DFT results

| Formula | Space group | System | Functional | Remark | Result | measured |
|---|---|---|---|---|---|---|
| SnSi4C5 | R3m | (11-20) plane strained biaxially by +1.2% | GGA-PBEsol | - | cell volume per atom 11.6 Å3/atom | - |
| SnGe5N8 | R-3m | [1-100] axis strained uniaxially by -1% | GGA-PBE | - | average strain perpendicular to the loading direction 0.211 % | - |
| manganese(II) titanate (MnTiO3) | R3c | at 2 gigapascals | BLYP | doubtful | mh* (harmonic average over directions) 4.828 mₑ | - |
| Ni3Fe | C2/m | - | GGA-PBE | - | near-Fermi-level density of states (DOS, window half-width ≈ 0.2 eV) 1.208 states/eV per atom; average electron speed at the Fermi level 2.549 10⁵ m/s; spin polarization around the Fermi energy -72.99 %; largest atomic spin magnetic moment 2.803 μB | Ni3Fe (phase not stated): ordered moment 2.91 μB (for Fe) |
| MnCo3Ni | R3m | at 4 GPa | r²SCAN | - | total magnetic moment per atom 1.74 μ_B/atom | - |
| CdHgSeTe | R3m | +1% biaxial strain in the (0001) plane | GGA-PBE | - | cell parameter a 4.599 angstrom; c-axis length 22.10 angstrom; crystal density 6.393 g/cm3; average nearest-neighbor distance 2.762 angstrom; shortest center-to-vertex distance in the Se coordination polyhedron 2.722 angstrom; largest Se–ligand distance in the first coordination shell 2.759 angstrom | - |
| WVGe2Si2 | P4mm | - | MACE-MPA-0 (machine-learned potential) | without LO-TO splitting | maximum zone-center phonon frequency (no LO-TO splitting) 310 1/cm | - |
| lithium aluminum telluride (LiAlTe2) | I-42d | - | PET-OMat-S (machine-learned potential) | - | shear modulus (VRH average) 13.37 GPa; VRH Young's modulus 34.59 GPa; stiffness matrix element C11 39.52 GPa; stiffness matrix element C12 19.31 GPa; stiffness matrix element C13 23.96 GPa; stiffness matrix element C33 38.80 GPa | - |